{"compound": "amorphous In-Ga oxide (In:Ga = 2:1)", "system": "In atom (bonded to 6 O; 3.86 Å from the defect) at an O vacancy holding one H (charge -1; as H on metal; the missing O was bonded to 2 In and 2 Ga; nearest metals In at 1.9 Å, Ga at 1.9 Å, Ga at 2.1 Å, In at 2.6 Å and Ga at 3.5 Å)", "method": "r2SCAN", "remark": "such values missed their lab check, which had only other elements; a learned potential made the glass; metals trap two of the electrons, and in HSE06 such forms are almost never as stable as charge +1", "¹¹⁵In quadrupolar coupling constant C_Q [MHz]": 168, "η_Q": 0.18}
{"compound": "In-Zn-O in the amorphous phase (In:Zn at. ratio 1:3)", "system": "In atom (bonded to 5 O; 3.39 Å from the defect) at interstitial H (charge -1; as a hydroxyl; nearest metals In at 2.4 Å, In at 2.5 Å, Zn at 2.6 Å, Zn at 2.8 Å and In at 3.0 Å)", "method": "LAK on r²SCAN geometries", "remark": "such values missed their lab check, which had only other elements; a learned potential made the glass; it may ionize in a larger cell; metals trap two of the electrons, and in HSE06 such forms are almost never as stable as charge +1", "¹¹⁵In quadrupolar coupling constant C_Q [MHz]": 176}
{"compound": "amorphous multicomponent oxide with In, Ga and Zn cations in a mole ratio of 2:3:1", "system": "In atom (bonded to 5 O; 3.17 Å from the defect) at interstitial H (charge +1; as a hydroxyl; nearest metals Ga at 2.5 Å, In at 2.7 Å, In at 2.9 Å, Zn at 3.1 Å and Ga at 3.1 Å)", "method": "LAK on r²SCAN geometries", "remark": "such values missed their lab check, which had only other elements; a learned potential made the glass", "¹¹⁵In quadrupolar coupling constant C_Q [MHz]": 184}
{"compound": "In-Ga-O in the amorphous phase (In:Ga at. ratio 1:1)", "system": "In atom (neighbours O at 2.08, 2.16, 2.17, 2.17, 2.32 and 2.32 Å; nearest metal Ga at 3.02 Å; 3.78 Å from the defect) at interstitial H (charge +1; as a hydroxyl; nearest metals In at 2.4 Å, Ga at 2.4 Å, Ga at 2.5 Å, In at 2.6 Å and In at 3.8 Å)", "method": "LAK on r²SCAN geometries", "remark": "such values missed their lab check, which had only other elements; a learned potential made the glass", "¹¹⁵In quadrupolar coupling constant C_Q [MHz]": -171, "η_Q": 0.32}
{"compound": "amorphous multicomponent oxide with In, Ga and Zn cations in a mole ratio of 3:1:2", "system": "In atom (bonded to 6 O; 2.48 Å from the defect) at interstitial H (charge -1; as a hydroxyl; nearest metals In at 2.5 Å, In at 2.6 Å, Zn at 2.6 Å, Zn at 2.7 Å and Zn at 2.7 Å)", "method": "LAK on r²SCAN geometries", "remark": "such values missed their lab check, which had only other elements; a learned potential made the glass; metals trap two of the electrons, and in HSE06 such forms are almost never as stable as charge +1; includes a lasting rearrangement of the glass", "¹¹⁵In quadrupolar coupling constant C_Q [MHz]": -226}
{"compound": "In-Zn-O in the amorphous phase (In:Zn at. ratio 5:1)", "system": "In atom (bonded to 5 O at 2.06 to 2.25 Å), melt-quench model no. 4, without defects", "method": "HSE06 on r²SCAN geometries", "remark": "such values missed their lab check, which had only other elements; a learned potential made the glass", "¹¹⁵In quadrupolar coupling constant C_Q [MHz]": -250}
{"compound": "In-Zn-O in the amorphous phase (In:Zn at. ratio 1:5)", "system": "In atom (bonded to 6 O at 2.12 to 2.44 Å), melt-quench model no. 5, without defects", "method": "r2SCAN", "remark": "such values missed their lab check, which had only other elements; a learned potential made the glass", "¹¹⁵In quadrupolar coupling constant C_Q [MHz]": -152, "η_Q": 0.50}
{"compound": "amorphous multicomponent oxide with In, Ga and Zn cations in a mole ratio of 4:1:1", "system": "In atom (bonded to 4 O; to 5 O without the defect; 2.47 Å from the defect) at an O vacancy (charge 0; the missing O was bonded to 4 In; nearest metals In at 2.0 Å, In at 2.1 Å, In at 2.5 Å, In at 2.7 Å and Ga at 3.4 Å)", "method": "r2SCAN", "remark": "such values missed their lab check, which had only other elements; a learned potential made the glass", "¹¹⁵In quadrupolar coupling constant C_Q [MHz]": -262, "η_Q": 0.61}
{"compound": "amorphous multicomponent oxide with In, Ga and Zn cations in a mole ratio of 2:1:3", "system": "In atom (bonded to 5 O; to 6 O without the defect; 2.59 Å from the defect) at an O vacancy holding one H (charge +1; as H on metal; the missing O was bonded to 3 In and 1 Zn; nearest metals In at 2.0 Å, In at 2.1 Å, Zn at 2.5 Å, In at 2.6 Å and Zn at 3.2 Å)", "method": "r2SCAN", "remark": "such values missed their lab check, which had only other elements; a learned potential made the glass", "¹¹⁵In quadrupolar coupling constant C_Q [MHz]": -266, "η_Q": 0.21}
{"compound": "In-Ga-O in the amorphous phase (In:Ga at. ratio 1:2)", "system": "In atom (bonded to 6 O at 2.09 to 2.36 Å), melt-quench model no. 8, without defects", "method": "HSE06 on r²SCAN geometries", "remark": "such values missed their lab check, which had only other elements; a learned potential made the glass", "¹¹⁵In quadrupolar coupling constant C_Q [MHz]": -190}
{"compound": "In-Ga-O in the amorphous phase (In:Ga at. ratio 3:1)", "system": "In atom (bonded to 5 O; 3.42 Å from the defect) at interstitial H (charge +1; as a hydroxyl; nearest metals In at 2.7 Å, In at 2.7 Å, In at 2.8 Å, In at 2.9 Å and In at 3.0 Å)", "method": "HSE06 on r²SCAN geometries", "remark": "such values missed their lab check, which had only other elements; a learned potential made the glass; includes a lasting rearrangement of the glass; the sign means little, as η is near 1", "¹¹⁵In quadrupolar coupling constant C_Q [MHz]": -150}
{"compound": "a-InGaZnO4", "system": "In atom (bonded to 5 O; to 6 O without the defect; 2.53 Å from the defect) at an O vacancy holding one H (charge -1; as H on metal; the missing O was bonded to 3 In and 1 Zn; nearest metals In at 1.7 Å, Zn at 1.7 Å, In at 2.1 Å, In at 2.5 Å and Ga at 3.6 Å)", "method": "r2SCAN", "remark": "such values missed their lab check, which had only other elements; a learned potential made the glass; it may ionize in a larger cell; metals trap two of the electrons, and in HSE06 such forms are almost never as stable as charge +1", "¹¹⁵In quadrupolar coupling constant C_Q [MHz]": 147, "η_Q": 0.87}